Simulation summary

formula & system & theory & remark & energy of the final state relative to the neutral dangling bond alone and H2S in the gas [eV] \\
\hline
AsGaIn≡As• centre near the interface of Al2O3 on As-terminated In0.5Ga0.5As(001) & 1.4 Å into the In0.5Ga0.5As from interface 2, the lower As-terminated (001) face of In0.5Ga0.5As against Al2O3, total charge 0, reaction: among the atoms of As• + H2S, a step that forms As-S & HISS & one path at one site in one model; not checked against measurements & -0.35 \\